Computed values

SG4 run on Nb4NiRu (space group P2/m) (remark: doubtful: the cell and its end members may not have kept one structure) finished: Nb2Ru–Nb2Ni mixing energy (I4/mmm endmembers as reference) = 105.6 meV per atom